Calculations on neutral antisite gold on the indium sublattice (AuIn) in Li-Au-Cu-In compound LiAuCuIn (space group F-43m) (32-atom cell, μi = μi(pure element)) with SevenNet-l3i5 (machine-learned potential) yield an E_form of 0.0 eV.